a-W₀.₈N₀.₂ / DFT-r2SCAN (remark: a learned potential made the glass; not converged) / Seebeck coefficient (300 K) -2.2 uV/K
amorphous W₀.₆Zr₀.₄ alloy / DFT-r2SCAN (remark: a learned potential made the glass; not converged) / Seebeck coefficient (300 K) 3.7 uV/K
amorphous Ni₂₉W₇₁ alloy / DFT-r2SCAN (remark: a learned potential made the glass; some cells are partly ordered; not converged) / Seebeck coefficient (300 K) 2.9 uV/K
amorphous Ni56Ir28P16 / DFT-r2SCAN (remark: a learned potential made the glass; not converged) / Seebeck coefficient (300 K) 2.3 uV/K
a-N₃₅Si₅Ta₁₀Zr₅₀ / DFT-r2SCAN (remark: a learned potential made the glass; not converged) / Seebeck coefficient (300 K) 3.4 uV/K
amorphous Mo70Ge30 / DFT-r2SCAN (remark: a learned potential made the glass; some cells are partly ordered; not converged) / Seebeck coefficient (300 K) -4.5 uV/K
amorphous B₃₃Mo₁₇Ni₅₀ alloy / DFT-r2SCAN (remark: a learned potential made the glass; not converged) / Seebeck coefficient (300 K) 2.1 uV/K
amorphous Ca₀.₄Zr₀.₄Cu₀.₂ alloy / DFT-r2SCAN (remark: a learned potential made the glass; the alloy has partly unmixed; not converged) / Seebeck coefficient (300 K) 1.4 uV/K
amorphous Mo₁₉Ni₅₄Ti₂₇ alloy / DFT-r2SCAN (remark: a learned potential made the glass; not converged) / Seebeck coefficient (300 K) 1.4 uV/K
amorphous Mo₆₈Si₆Ta₂₆ alloy / DFT-r2SCAN (remark: a learned potential made the glass; some cells are partly ordered; not converged) / Seebeck coefficient (300 K) 0.1 uV/K
amorphous Mo₅₉Ta₄₁ alloy / DFT-r2SCAN (remark: a learned potential made the glass; not converged) / Seebeck coefficient (300 K) 1.6 uV/K
amorphous Al₄₅Ca₅₅ alloy / DFT-r2SCAN (remark: a learned potential made the glass; not converged) / Seebeck coefficient (300 K) 3.5 uV/K
amorphous W75Al18Ta7 / DFT-r2SCAN (remark: a learned potential made the glass; some cells are partly ordered; not converged) / Seebeck coefficient (300 K) -1.0 uV/K
amorphous Ni₅₅P₂₃Ta₁₇W₅ alloy / DFT-r2SCAN (remark: a learned potential made the glass; not converged) / Seebeck coefficient (300 K) 2.2 uV/K
amorphous Ni57Zn43 / DFT-r2SCAN (remark: a learned potential made the glass; some cells are partly ordered; not converged) / Seebeck coefficient (300 K) -11.1 uV/K
amorphous Cu₁₀La₂₀Ta₁₉Zr₅₁ alloy / DFT-r2SCAN (remark: a learned potential made the glass; the alloy has partly unmixed; not converged) / Seebeck coefficient (300 K) 0.1 uV/K